At the r²SCAN level, Y3Zr2NbN6 (space group C2/m) shows a states at the Fermi level of 0.32 per eV per atom.
According to r2SCAN+U, Ni3TeO8 (space group P2) has a shear modulus of 83.0 GPa, a Young's modulus of 215 GPa, a Poisson ratio of 0.30, a density of 6.06 g/cm³, a hydrostatic bulk modulus of 173 GPa and a universal anisotropy index of 0.25.